Computed values

Crystal; Symmetry; System; Functional; Remark; Magnetic moment [μB/atom]
orthorhombic Hf2RuTiO8; #65; -; HSE; -; 0.2
cubic MnAl; #221; (111) in-plane biaxial strain of -1%; HSE; -; 1.8
cubic Fe3In; #221; -; HISS; -; 2.2
rhombohedral La2CoNiO6; #148; strained +3.6% in shear between [11-20] and [1-100]; r²SCAN+SOC; -; 0.3
tetragonal YBaCuFeO5; #99; uniaxial [001] strain of +2%; GGA-PBEsol; not the ground state; 0.5
tetragonal ordered MgMnSe0.5Te1.5; #115; -; HLE16; not the ground state; 1.3
antiperovskite Co4N; -; uniaxial [111] strain of -2%; rSCAN; -; 1.3
rhombohedral NaIrF6; #148; -; HSE; -; 0.2